DFT results

compound & space group & system & theory & remark & result \\
\hline
NiMgCl₄ & - & atomically thin sheet & r2SCAN+rVV10 & - & magnetic moment per atom 0.33 Bohr magnetons per atom \\
ordered InP₀.₅As₀.₅ & Cm & (001) biaxial strain, ε = -0.8% & DFT (PBEsol) & doubtful: the gap is so narrow that the bands may be crossed or inverted & calculated lowest direct band-gap energy E_dir 0.034 eV \\
Mo₅Ti₃N₈ & Pmm2 & - & DFT (PBEsol) & doubtful: it includes the strain energy of another functional's geometry & formation enthalpy -1.10 eV/atom \\
Li₂NaKSe₂ & P4mm & - & PET-OMat-S (machine-learned potential) & without LO-TO splitting & highest-frequency Γ mode without LO–TO splitting 372 cm⁻¹ \\